Simulation summary

PBEsol predicts that V3MoO6 (R3) has a net spin moment of 0.3 μB/atom.
PBE predicts that hexagonal AgGdPb (#194) (same cell size and shape as GdCuPb) has a net spin moment of 2.4 μB/atom.
r2SCAN predicts that cubic BiO3Ru (#221) has a net spin moment of 0.2 μB/atom.
r2SCAN predicts that trigonal FeNi5 (#164) (under 8 GPa) has a net spin moment of 1.1 μB/atom.